Computed values

DFT (r2SCAN) run on BaMg₂Au₂Ga₂ in R3̄m finished: quadrupole coupling size (Mg) = 1.54 MHz, highest NQR line (Mg) = 0.462 MHz, field gradient Vzz (Ga) = 9.19 ×10²¹ V/m², field gradient's asymmetry (Ga) = 0.00, quadrupole coupling size (Ga) = 38.0 MHz, highest NQR line (Ga) = 19.0 MHz